{"compound": "Hf2MnPd9", "space_group": "P4/mmm", "system": "Mn_Hf[0], vs. pure elements, 24 atoms/cell", "method": "MS-B86bl", "remark": "doubtful: it includes the strain energy of another functional's geometry", "energy of formation [eV]": 2.67}
{"compound": "AgS2Y", "space_group": "C2", "method": "PET-OMAD-S+D3(BJ) (machine-learned potential)", "lowest zone-centre optic mode frequency (negative when imaginary) [cm-1]": 61.69}